DFT results

Cu2Fe2Ge4O13 (P21/m), (100) surface, ending in O over half a plane of Ge, 2 O, half a plane of Ge, half a plane of Ge and Ge, from the bulk band edges by HSE06 hybrid DFT -> E_vac − E_CBM 4.80 eV